Computed values

crystal & system & functional & remark & +1/0 transition energy with respect to the valence-band top of monoclinic HfO₂ [eV] & 0/-1 transition energy with respect to the valence-band top of monoclinic HfO₂ [eV] \\
\hline
near-interface V_O–F defect in the m-HfO₂(001)/a-SiO₂ stack & located in the monoclinic-phase HfO₂, 5.9 Å off interface #1 & HISS & one site in one model; the same calculation in HSE06 missed its lab check & 6.20 & 6.36 \\